Relaxed structures from a DFT study of these cases:
- tricarbonyl(1,3-cyclohexadiene)ruthenium adsorbed on a disordered RuO2 layer on Ru(0001), with 3.8 OH per nm² (a model of ruthenium's native oxide)
- the reaction Ru(chd)(CO)3 → RuC9H8O3* (in which its C bonds to the surface's O; Ru(chd)(CO)3 = tricarbonyl(1,3-cyclohexadiene)ruthenium) on a disordered RuO2 layer on Ru(0001), with 3.8 OH per nm² (a model of ruthenium's native oxide)
- the reaction Ru(chd)(CO)3 → Ru(chd)(CO)2* + CO (Ru(chd)(CO)3 = tricarbonyl(1,3-cyclohexadiene)ruthenium) on a disordered RuO2 layer on Ru(0001), with 3.8 OH per nm² (a model of ruthenium's native oxide)
- the reaction Ru(chd)(CO)3 → Ru(chd)(CO)2* + CO* (Ru(chd)(CO)3 = tricarbonyl(1,3-cyclohexadiene)ruthenium) on a disordered RuO2 layer on Ru(0001), with 3.8 OH per nm² (a model of ruthenium's native oxide)
- the reaction Ru(chd)(CO)3 → C9H7O3Ru* + H* (by C-H scission; Ru(chd)(CO)3 = tricarbonyl(1,3-cyclohexadiene)ruthenium) on a disordered RuO2 layer on Ru(0001), with 3.8 OH per nm² (a model of ruthenium's native oxide)
- the reaction O-H* + Ru(chd)(CO)3 → O-Ru(CO)3(chd·H)* (Ru(chd)(CO)3 = tricarbonyl(1,3-cyclohexadiene)ruthenium) on a disordered RuO2 layer on Ru(0001), with 3.8 OH per nm² (a model of ruthenium's native oxide)
- the reaction Ru(chd)(CO)3 → Ru(CO)3* + chd* (Ru(chd)(CO)3 = tricarbonyl(1,3-cyclohexadiene)ruthenium) on a disordered RuO2 layer on Ru(0001), with 3.8 OH per nm² (a model of ruthenium's native oxide)

They can include metastable forms and reference structures, such as a clean host or a free molecule. Learned potentials proposed many of the starting structures, and made any amorphous part.

A slab (C9H14O38Ru92, net moment 3.9 μB), relaxed in r2SCAN+rVV10 with the first 25 atoms held:
153
Lattice="13.485 0 0 -6.7425 11.6784 0 0 0 30" pbc="T T F"
Ru 1.348 0.779 6
Ru 4.045 0.779 6
Ru 6.742 0.779 6
Ru 9.44 0.779 6
Ru 12.136 0.779 6
Ru 0 3.114 6
Ru 2.697 3.114 6
Ru 5.394 3.114 6
Ru 8.091 3.114 6
Ru 10.788 3.114 6
Ru -1.348 5.45 6
Ru 1.348 5.45 6
Ru 4.045 5.45 6
Ru 6.742 5.45 6
Ru 9.44 5.45 6
Ru -2.697 7.786 6
Ru 0 7.786 6
Ru 2.697 7.786 6
Ru 5.394 7.786 6
Ru 8.091 7.786 6
Ru -4.045 10.121 6
Ru -1.348 10.121 6
Ru 1.348 10.121 6
Ru 4.045 10.121 6
Ru 6.742 10.121 6
Ru 5.388 1.564 8.025
Ru 1.339 3.898 8.022
Ru 6.749 3.873 8.044
Ru 9.422 3.875 8.036
Ru -2.672 6.219 8.031
Ru -0.029 6.242 8.041
Ru 2.725 6.239 8.044
Ru 8.088 6.243 8.036
Ru -4.04 8.544 8.042
Ru -1.353 8.562 8.042
Ru 1.349 8.568 8.031
Ru 6.746 8.556 8.017
Ru -5.371 10.916 8.032
Ru -2.709 10.893 8.034
Ru 0.01 1.533 8.077
Ru 10.783 1.532 8.09
Ru 2.669 1.56 8.064
Ru 8.103 1.554 8.086
Ru -1.359 3.902 8.06
Ru 4.045 3.903 8.052
Ru 5.396 6.225 8.053
Ru 4.069 8.599 8.07
Ru -0.004 10.898 8.055
Ru 2.718 10.89 8.101
Ru 5.39 10.915 8.06
Ru 9.432 5.411 10.038
Ru 1.346 5.522 10.018
Ru 6.825 10.24 10.043
Ru 6.667 0.746 10.104
Ru 4.04 0.871 10.104
Ru 5.375 3.089 10.111
Ru 10.74 3.09 10.073
Ru -0.021 3.179 10.072
Ru 2.627 3.173 10.109
Ru 6.761 5.406 10.073
Ru 4.082 5.467 10.14
Ru -2.697 7.714 10.092
Ru 5.421 7.721 10.138
Ru -0.022 7.807 10.107
Ru 2.768 7.798 10.096
Ru 8.163 7.782 10.129
Ru 1.248 10.03 10.131
Ru -3.972 10.051 10.11
Ru -1.307 10.122 10.126
Ru 1.324 0.826 10.235
Ru 12.181 0.848 10.215
Ru 8.118 3.031 10.189
Ru 9.424 0.854 10.25
Ru -1.297 5.452 10.271
Ru 4.242 10.076 10.288
O 2.582 10.739 11.402
O -0.652 4.175 11.767
O 8.852 2.134 11.933
O 9.455 4.982 11.945
O -2.8 9.761 11.855
O 6.482 0.525 12.009
O 4.022 1.303 11.985
O 6.685 5.114 12.034
O 1.157 6.022 11.974
O 2.33 3.45 12.077
O 5.597 7.508 12.066
O 8.445 7.627 12.143
O 2.945 7.933 12.077
O 12.074 1.214 12.167
Ru 6.833 8.962 12.234
O 5.117 10.044 12.234
O 1.381 1.043 12.252
Ru 6.575 11.43 12.327
Ru -3.875 11.49 12.345
Ru 4.198 3.237 12.394
O 4.102 5.293 12.357
Ru -0.345 7.364 12.642
Ru 1.619 9.305 12.624
Ru 6.926 2.335 12.656
Ru -3.026 7.887 12.658
Ru -0.888 10.334 12.735
Ru -2.227 5.272 12.8
O -5.376 10.27 12.884
Ru 0.894 4.454 13.111
Ru 8.115 5.793 13.137
Ru 2.61 6.413 13.245
Ru 5.671 6.074 13.432
O -1.464 8.592 13.585
O 5.348 2.649 13.668
O 10.962 3.57 13.739
O 7.876 3.918 13.728
O -0.558 5.695 13.779
O -3.473 6.366 13.825
O 1.212 7.781 13.796
O 0.693 10.499 13.757
O 0.262 2.936 13.86
O -2.449 11.214 13.871
H 7.734 0.453 14.047
H 4.589 0.43 14.111
Ru 12.131 1.966 14.203
Ru 9.252 2.571 14.152
O 10.415 0.942 14.253
O 7.592 1.398 14.313
O 7.151 6.949 14.319
O 13.05 0.122 14.386
O 4.171 6.998 14.476
O 2.276 4.834 14.562
H 5.599 11.194 14.641
H 6.202 4.2 14.901
O 5.52 4.889 14.927
H 4.135 6.468 15.288
H 1.804 5.102 15.363
H 4.101 10.23 15.465
H 1.712 11.003 15.622
C -0.936 2.465 15.938
C 9.04 3.208 15.873
Ru 10.41 1.234 16.211
C 3.762 10.738 16.363
C 2.4 11.182 16.44
O 8.594 3.873 16.712
O -0.31 2.898 16.81
H 5.694 11.026 17.234
C 4.626 11.154 17.385
C 8.814 0.278 17.565
H 7.861 0.798 17.559
C 10.625 2.173 17.848
O 10.762 2.776 18.808
C 4.139 11.195 18.811
C 2.652 11.585 18.909
H 4.305 10.199 19.236
H 2.057 10.745 19.282
H 11.501 0.198 19.396
H 9.252 0.719 19.622

A slab (C9H14O38Ru92, net moment 1.7 μB), relaxed in r2SCAN+rVV10 with the first 25 atoms held:
153
Lattice="13.485 0 0 -6.7425 11.6784 0 0 0 30" pbc="T T F"
Ru 1.348 0.779 6
Ru 4.045 0.779 6
Ru 6.742 0.779 6
Ru 9.44 0.779 6
Ru 12.136 0.779 6
Ru 0 3.114 6
Ru 2.697 3.114 6
Ru 5.394 3.114 6
Ru 8.091 3.114 6
Ru 10.788 3.114 6
Ru -1.348 5.45 6
Ru 1.348 5.45 6
Ru 4.045 5.45 6
Ru 6.742 5.45 6
Ru 9.44 5.45 6
Ru -2.697 7.786 6
Ru 0 7.786 6
Ru 2.697 7.786 6
Ru 5.394 7.786 6
Ru 8.091 7.786 6
Ru -4.045 10.121 6
Ru -1.348 10.121 6
Ru 1.348 10.121 6
Ru 4.045 10.121 6
Ru 6.742 10.121 6
Ru 10.802 1.535 8.034
Ru 5.386 1.558 8.019
Ru -1.346 3.902 8.034
Ru 1.334 3.905 8.023
Ru 4.029 3.912 8.041
Ru 9.427 3.894 8.015
Ru -2.7 6.22 8.043
Ru -0.025 6.247 8.034
Ru -4.044 8.548 8.045
Ru -1.352 8.569 8.049
Ru 1.352 8.57 8.038
Ru 6.747 8.557 8.027
Ru -5.376 10.919 8.036
Ru -2.705 10.893 8.038
Ru 0.006 1.54 8.075
Ru 8.093 1.544 8.057
Ru 2.671 1.57 8.072
Ru 6.749 3.885 8.051
Ru 2.728 6.242 8.056
Ru 5.411 6.207 8.086
Ru 8.083 6.226 8.082
Ru 4.08 8.589 8.068
Ru -0.004 10.888 8.059
Ru 2.709 10.856 8.071
Ru 5.397 10.925 8.074
Ru 10.726 3.041 10.026
Ru 1.334 5.536 10.03
Ru 6.677 0.77 10.098
Ru 9.469 0.815 10.125
Ru 4.036 0.902 10.111
Ru 5.404 3.086 10.083
Ru -0.05 3.206 10.072
Ru 2.586 3.188 10.116
Ru 9.423 5.393 10.111
Ru -2.694 7.742 10.101
Ru -0.022 7.802 10.11
Ru 2.771 7.808 10.098
Ru 8.162 7.775 10.135
Ru 1.248 10.044 10.146
Ru -4.007 10.073 10.107
Ru 6.824 10.27 10.068
Ru 1.326 0.844 10.222
Ru 12.197 0.835 10.226
Ru 8.144 3.014 10.173
Ru -1.313 5.438 10.158
Ru 6.776 5.369 10.163
Ru 4.099 5.471 10.177
Ru 5.431 7.706 10.157
Ru -1.303 10.136 10.166
Ru 4.257 10.07 10.286
O 2.608 10.791 11.373
O 9.545 2.273 11.553
O -0.608 4.324 11.773
O -2.735 9.967 11.8
O 6.508 0.831 12.014
O 3.96 1.427 11.975
O 1.181 6.161 11.995
O 2.21 3.559 12.087
O 9.378 4.935 12.131
O 5.655 7.473 12.082
O 2.956 8.058 12.067
O 8.405 7.665 12.153
O 5.087 10.04 12.242
O 1.308 1.092 12.252
O 11.992 1.216 12.257
Ru 4.092 3.371 12.344
Ru 6.815 8.992 12.261
Ru -3.906 11.588 12.328
Ru 6.639 2.865 12.366
O 6.79 4.959 12.37
O 4.126 5.385 12.434
Ru 6.543 11.433 12.382
Ru -3.031 8.14 12.617
Ru -2.172 5.576 12.717
Ru -0.278 7.578 12.65
Ru 1.659 9.473 12.672
Ru -0.829 10.603 12.746
O -5.378 10.318 12.899
Ru 0.842 4.613 13.139
Ru 9.248 3.195 13.308
Ru 2.637 6.557 13.256
O 11.055 3.763 13.43
Ru 8.189 6.001 13.37
O -1.436 8.82 13.523
H 7.844 1.102 13.64
Ru 5.716 6.157 13.558
O 5.184 2.877 13.742
O 0.751 10.741 13.728
O 7.702 2.054 13.841
O -0.57 5.935 13.761
O -3.417 6.645 13.817
O 1.263 7.937 13.825
O -2.435 11.393 13.853
Ru 12.12 2.161 13.957
O 0.196 3.08 13.971
H 4.55 0.632 14.066
O 12.942 0.326 14.421
O 7.087 7.201 14.423
O 4.203 7.177 14.464
O 8.534 4.419 14.637
O 2.267 4.997 14.6
O 10.072 1.843 14.683
H 5.455 4.117 14.835
H 5.52 11.432 14.8
O 5.583 5.043 15.131
H 4.135 6.708 15.311
H 1.813 5.309 15.393
C 10.328 2.627 15.731
H -3.573 6.236 15.817
O 11.547 2.796 15.946
H 7.415 6.119 16.227
C 7.436 2.543 16.423
O 6.525 1.861 16.477
Ru 8.866 3.755 16.638
C 9.541 5.934 16.79
C 8.105 5.87 17.026
H -2.047 5.329 17.512
C -3.096 5.461 17.757
C 9.307 2.85 18.201
C 7.659 5.335 18.206
H 6.598 5.127 18.305
O 9.585 2.241 19.132
C 10.006 5.443 19.209
C 8.485 5.332 19.459
H -3.1 6.384 19.623
H 10.546 4.656 19.738
H 8.254 4.452 20.064
H 8.141 6.186 20.053

A slab (C9H14O38Ru92, net moment 2.4 μB), relaxed in r2SCAN+rVV10 with the first 25 atoms held:
153
Lattice="13.485 0 0 -6.7425 11.6784 0 0 0 30" pbc="T T F"
Ru 1.348 0.779 6
Ru 4.045 0.779 6
Ru 6.742 0.779 6
Ru 9.44 0.779 6
Ru 12.136 0.779 6
Ru 0 3.114 6
Ru 2.697 3.114 6
Ru 5.394 3.114 6
Ru 8.091 3.114 6
Ru 10.788 3.114 6
Ru -1.348 5.45 6
Ru 1.348 5.45 6
Ru 4.045 5.45 6
Ru 6.742 5.45 6
Ru 9.44 5.45 6
Ru -2.697 7.786 6
Ru 0 7.786 6
Ru 2.697 7.786 6
Ru 5.394 7.786 6
Ru 8.091 7.786 6
Ru -4.045 10.121 6
Ru -1.348 10.121 6
Ru 1.348 10.121 6
Ru 4.045 10.121 6
Ru 6.742 10.121 6
Ru 5.397 1.56 8.03
Ru -1.353 3.895 8.043
Ru 1.343 3.887 8.033
Ru 4.027 3.895 8.038
Ru 6.745 3.887 8.038
Ru 9.433 3.882 8.014
Ru -2.687 6.23 8.033
Ru -0.024 6.242 8.033
Ru -1.357 8.566 8.049
Ru 1.356 8.565 8.031
Ru 6.743 8.558 8.021
Ru -5.379 10.898 8.034
Ru -2.7 10.904 8.035
Ru 0.004 10.895 8.047
Ru -0.001 1.548 8.062
Ru 8.1 1.549 8.064
Ru 10.793 1.538 8.054
Ru 2.687 1.589 8.051
Ru 2.729 6.232 8.058
Ru 5.404 6.206 8.076
Ru 8.079 6.236 8.062
Ru -4.043 8.559 8.081
Ru 4.072 8.581 8.077
Ru 2.714 10.875 8.074
Ru 5.397 10.909 8.085
Ru 1.327 5.51 10.027
Ru 1.342 0.786 10.093
Ru 4.038 0.846 10.076
Ru 6.697 0.751 10.104
Ru 5.45 3.058 10.102
Ru 10.705 3.054 10.059
Ru -0.052 3.185 10.075
Ru 6.767 5.372 10.132
Ru 9.434 5.434 10.053
Ru -2.673 7.733 10.139
Ru -0.01 7.799 10.105
Ru 2.772 7.771 10.119
Ru 8.14 7.769 10.144
Ru 1.26 10.035 10.128
Ru -3.962 10.123 10.138
Ru -1.288 10.167 10.103
Ru 6.815 10.222 10.094
Ru 9.454 0.84 10.167
Ru 12.185 0.822 10.192
Ru 8.105 3.023 10.182
Ru 2.568 3.157 10.215
Ru -1.311 5.436 10.159
Ru 4.098 5.421 10.176
Ru 5.413 7.683 10.159
Ru 4.224 10.044 10.288
O 2.602 10.771 11.371
O 9.454 2.384 11.633
O -0.719 4.244 11.77
O -3.025 10.064 11.947
O 6.532 0.732 12.035
O 3.936 1.242 12.006
O 9.437 5.143 11.974
O 1.143 6.011 11.991
O 1.211 0.819 12.075
O 5.589 7.387 12.075
O 2.977 7.857 12.09
O 11.851 1.122 12.18
O 2.115 3.364 12.156
O 8.319 7.658 12.168
Ru 6.644 2.703 12.305
Ru 4.092 3.186 12.27
O 6.798 4.841 12.269
Ru 6.716 8.914 12.28
O 4.951 9.926 12.251
O 4.088 5.206 12.409
Ru 6.384 11.326 12.413
Ru -0.305 7.481 12.611
Ru -3.192 8.167 12.619
Ru 1.698 9.317 12.612
Ru -2.238 5.563 12.708
Ru -0.851 10.464 12.679
Ru -3.99 11.584 12.764
O -5.608 10.241 13.101
Ru 0.736 4.497 13.162
Ru 8.164 5.893 13.276
Ru 2.586 6.371 13.267
O -1.499 8.724 13.442
Ru 5.692 5.964 13.49
Ru 9.108 3.021 13.649
O 10.904 3.855 13.578
O 0.739 10.558 13.639
Ru 11.844 2.106 13.797
O -0.608 5.866 13.763
O -3.474 6.639 13.795
O 1.241 7.794 13.778
O -2.21 11.334 13.944
H 4.848 0.572 14
H 7.51 1.047 14.033
O -0.025 2.954 13.97
O 7.371 2.009 14.108
O 12.596 0.264 14.419
O 2.201 1.021 14.445
O 3.843 2.618 14.406
O 7.008 7.013 14.389
O 4.172 6.871 14.5
O 10.158 1.748 14.564
O 8.339 4.417 14.554
O 2.047 4.933 14.706
H 5.071 11.424 14.652
C 2.988 1.915 14.92
O 5.598 4.641 14.871
H 6.47 4.225 15.005
H -3.97 10.096 15.07
H 4.107 6.35 15.315
H 1.503 5.402 15.355
H -6.145 10.723 15.569
C -4.14 10.092 16.147
H -2.183 11.084 16.43
H -3.846 9.09 16.484
C -5.623 10.36 16.457
Ru 2.245 1.435 16.721
C 0.862 2.724 16.665
H 7.355 9.424 16.723
O 0.06 3.522 16.818
C -3.196 11.046 16.813
C -5.844 11.32 17.591
C 3.22 2.691 17.669
H 6.61 11.553 17.837
C -3.477 11.586 18.052
O 3.81 3.498 18.226
C 1.888 0.01 18.484
H 4.051 0.318 18.675
H 1.652 0.489 19.425

A slab (C9H14O38Ru92, net moment 4.1 μB), relaxed in r2SCAN+rVV10 with the first 25 atoms held:
153
Lattice="13.485 0 0 -6.7425 11.6784 0 0 0 30" pbc="T T F"
Ru 1.348 0.779 6
Ru 4.045 0.779 6
Ru 6.742 0.779 6
Ru 9.44 0.779 6
Ru 12.136 0.779 6
Ru 0 3.114 6
Ru 2.697 3.114 6
Ru 5.394 3.114 6
Ru 8.091 3.114 6
Ru 10.788 3.114 6
Ru -1.348 5.45 6
Ru 1.348 5.45 6
Ru 4.045 5.45 6
Ru 6.742 5.45 6
Ru 9.44 5.45 6
Ru -2.697 7.786 6
Ru 0 7.786 6
Ru 2.697 7.786 6
Ru 5.394 7.786 6
Ru 8.091 7.786 6
Ru -4.045 10.121 6
Ru -1.348 10.121 6
Ru 1.348 10.121 6
Ru 4.045 10.121 6
Ru 6.742 10.121 6
Ru 5.386 1.56 8.028
Ru 1.338 3.899 8.026
Ru 4.035 3.901 8.04
Ru 9.433 3.88 8.011
Ru -2.68 6.225 8.022
Ru -0.018 6.244 8.035
Ru -4.043 8.545 8.04
Ru -1.346 8.569 8.049
Ru 1.354 8.567 8.037
Ru 6.744 8.559 8.018
Ru -5.374 10.916 8.038
Ru -2.701 10.89 8.038
Ru 0.005 1.538 8.069
Ru 8.1 1.548 8.064
Ru 10.784 1.544 8.072
Ru 2.667 1.566 8.074
Ru -1.359 3.896 8.058
Ru 6.745 3.882 8.061
Ru 2.73 6.236 8.054
Ru 5.411 6.209 8.075
Ru 8.074 6.237 8.054
Ru 4.073 8.59 8.067
Ru -0.001 10.892 8.057
Ru 2.714 10.887 8.103
Ru 5.394 10.914 8.07
Ru 9.439 5.42 10.036
Ru 1.345 5.528 10.03
Ru 6.685 0.753 10.107
Ru 4.036 0.871 10.102
Ru 5.389 3.087 10.103
Ru 8.092 3.058 10.11
Ru 10.74 3.092 10.057
Ru -0.032 3.188 10.077
Ru 2.601 3.169 10.14
Ru 6.774 5.361 10.147
Ru -2.689 7.737 10.086
Ru 5.429 7.695 10.147
Ru -0.016 7.798 10.113
Ru 2.777 7.793 10.101
Ru 8.166 7.78 10.128
Ru 1.251 10.029 10.147
Ru -3.991 10.064 10.104
Ru 6.824 10.255 10.066
Ru 1.31 0.831 10.221
Ru 12.167 0.812 10.186
Ru 9.436 0.851 10.199
Ru -1.303 5.441 10.17
Ru 4.102 5.454 10.16
Ru -1.3 10.127 10.154
Ru 4.258 10.051 10.284
O 2.614 10.769 11.382
O -0.596 4.282 11.772
O -2.72 9.883 11.812
O 8.898 2.185 11.947
O 6.589 0.567 12.029
O 3.988 1.311 11.978
O 9.504 5.117 11.955
O 1.19 6.099 11.997
O 5.697 7.389 12.049
O 2.232 3.473 12.107
O 8.454 7.658 12.126
O 2.997 7.96 12.074
O 11.897 1.119 12.212
Ru 6.82 8.926 12.246
O 5.078 9.96 12.235
O 1.293 1.02 12.253
Ru 4.105 3.276 12.333
O 6.883 4.805 12.279
Ru -3.917 11.505 12.343
Ru 6.867 2.468 12.436
O 4.153 5.292 12.401
Ru 6.52 11.362 12.382
Ru -2.995 8.043 12.63
Ru -2.154 5.514 12.715
Ru -0.273 7.505 12.679
Ru 1.704 9.374 12.666
Ru -0.794 10.436 12.777
O -5.402 10.263 12.911
Ru 0.855 4.565 13.154
O 10.991 3.694 13.33
Ru 8.246 5.869 13.254
Ru 2.664 6.454 13.255
O 5.358 2.755 13.52
Ru 5.785 5.984 13.486
O -1.432 8.71 13.593
Ru 12.051 2.103 13.828
Ru 9.305 2.794 13.772
O -0.543 5.845 13.789
O -3.397 6.548 13.82
O 1.305 7.837 13.821
O 0.774 10.563 13.791
O -2.41 11.248 13.84
O 0.112 3.027 14.026
H 4.556 0.465 14.143
H 7.743 0.773 14.115
O 7.641 1.742 14.222
O 8.423 4.293 14.346
O 7.13 7.044 14.327
O 12.9 0.306 14.399
O 4.277 6.987 14.425
O 2.259 4.929 14.61
H 1.801 1.612 14.659
H 5.486 11.444 14.835
O 10.515 1.903 14.875
H 6.394 4.181 15.023
O 5.652 4.807 14.985
H 3.77 3.107 15.328
H 4.215 6.611 15.316
H 1.836 5.256 15.416
C 2.483 1.329 15.452
C 3.577 2.162 15.82
H -3.093 10.325 16.141
H -5.438 11.37 16.156
C 2.233 0.227 16.33
H 5.446 0.013 16.591
C -3.368 11.085 16.882
C 4.283 1.755 16.992
O -0.909 2.401 17.046
C 4.586 0.291 17.217
C 0.224 2.34 17.216
Ru 2.111 2.176 17.431
H 5.014 2.458 17.379
C 2.342 4.032 17.802
H -3.709 10.546 17.768
O 2.504 5.162 17.944
H 4.904 0.139 18.249
C 2.165 1.428 19.192
O 2.246 0.939 20.223

A slab (C8H14O37Ru92, net moment 3.9 μB), relaxed in r2SCAN+rVV10 with the first 25 atoms held:
151
Lattice="13.485 0 0 -6.7425 11.6784 0 0 0 30" pbc="T T F"
Ru 1.348 0.779 6
Ru 4.045 0.779 6
Ru 6.742 0.779 6
Ru 9.44 0.779 6
Ru 12.136 0.779 6
Ru 0 3.114 6
Ru 2.697 3.114 6
Ru 5.394 3.114 6
Ru 8.091 3.114 6
Ru 10.788 3.114 6
Ru -1.348 5.45 6
Ru 1.348 5.45 6
Ru 4.045 5.45 6
Ru 6.742 5.45 6
Ru 9.44 5.45 6
Ru -2.697 7.786 6
Ru 0 7.786 6
Ru 2.697 7.786 6
Ru 5.394 7.786 6
Ru 8.091 7.786 6
Ru -4.045 10.121 6
Ru -1.348 10.121 6
Ru 1.348 10.121 6
Ru 4.045 10.121 6
Ru 6.742 10.121 6
Ru 5.388 1.564 8.025
Ru 1.34 3.898 8.023
Ru 6.746 3.875 8.041
Ru 9.422 3.875 8.036
Ru -2.673 6.219 8.03
Ru -0.028 6.242 8.041
Ru 2.725 6.239 8.045
Ru 8.088 6.243 8.037
Ru -4.04 8.544 8.041
Ru -1.352 8.563 8.044
Ru 1.349 8.567 8.032
Ru 6.747 8.555 8.016
Ru -5.37 10.917 8.033
Ru -2.708 10.893 8.035
Ru 0.013 1.533 8.076
Ru 10.782 1.533 8.088
Ru 2.669 1.56 8.065
Ru 8.102 1.554 8.084
Ru -1.359 3.901 8.061
Ru 4.044 3.903 8.053
Ru 5.396 6.225 8.054
Ru 4.07 8.599 8.07
Ru -0.004 10.897 8.057
Ru 2.716 10.889 8.103
Ru 5.39 10.913 8.056
Ru 9.432 5.413 10.037
Ru 1.346 5.523 10.02
Ru 6.825 10.237 10.038
Ru 6.667 0.747 10.104
Ru 4.04 0.872 10.105
Ru 5.375 3.09 10.111
Ru 10.739 3.09 10.072
Ru -0.02 3.18 10.072
Ru 2.625 3.173 10.114
Ru 6.762 5.406 10.075
Ru 4.083 5.468 10.141
Ru -2.695 7.717 10.092
Ru 5.424 7.724 10.137
Ru -0.021 7.804 10.109
Ru 2.769 7.798 10.096
Ru 8.165 7.783 10.129
Ru 1.247 10.028 10.136
Ru -3.973 10.052 10.11
Ru -1.307 10.121 10.133
Ru 12.181 0.848 10.199
Ru 9.422 0.854 10.244
Ru 8.114 3.033 10.182
Ru 1.323 0.828 10.251
Ru -1.298 5.444 10.257
Ru 4.242 10.079 10.286
O 2.583 10.743 11.403
O -0.636 4.178 11.775
O 8.843 2.151 11.918
O 9.457 4.994 11.945
O -2.78 9.776 11.851
O 6.49 0.534 12.013
O 4.024 1.309 11.985
O 6.694 5.119 12.039
O 1.16 6.028 11.979
O 12.093 1.228 12.139
O 2.322 3.459 12.086
O 5.603 7.514 12.067
O 8.453 7.634 12.142
O 2.947 7.937 12.077
Ru 6.84 8.967 12.234
O 5.126 10.055 12.227
O 1.384 1.059 12.267
Ru 6.589 11.438 12.319
Ru -3.873 11.494 12.342
Ru 4.193 3.243 12.396
O 4.105 5.299 12.361
Ru 1.63 9.318 12.638
Ru 6.92 2.341 12.662
Ru -0.333 7.383 12.65
Ru -3.017 7.903 12.656
Ru -0.873 10.348 12.747
Ru -2.217 5.299 12.785
O -5.368 10.274 12.887
Ru 0.892 4.464 13.125
Ru 8.123 5.803 13.142
Ru 2.613 6.419 13.248
Ru 5.676 6.081 13.433
O -1.457 8.607 13.592
O 5.345 2.656 13.673
O 10.968 3.583 13.694
O 7.884 3.936 13.756
O -0.557 5.717 13.779
O -3.463 6.38 13.821
O 1.224 7.79 13.808
O 0.705 10.506 13.777
O 0.24 2.982 13.944
O -2.441 11.226 13.873
H 4.592 0.443 14.11
H 7.741 0.462 14.085
Ru 9.264 2.583 14.111
O 10.413 0.936 14.18
Ru 12.119 1.981 14.176
O 7.605 1.416 14.321
O 7.155 6.961 14.319
O 13.013 0.12 14.373
O 4.176 7.003 14.48
O 2.28 4.852 14.576
H 5.545 11.197 14.595
H 6.221 4.209 14.891
O 5.535 4.894 14.928
H 4.139 6.466 15.288
H 1.807 5.132 15.371
C 9.227 3.122 15.897
C -1.173 2.386 16.008
H 1.839 10.75 15.953
Ru 10.411 1.248 16.062
H 4.25 10.112 16.086
C 2.478 11.222 16.694
O 8.936 3.791 16.807
C 3.866 10.872 16.76
O -0.64 2.839 16.941
H 7.786 1.036 17.24
C 8.789 0.664 17.42
H 5.789 11.514 17.455
C 4.719 11.672 17.535
C 9.46 1.083 18.707
C 10.966 0.707 18.771
H 9.324 2.157 18.843
H 11.577 1.596 18.937
H 8.918 0.605 19.531
H 11.152 0.05 19.628
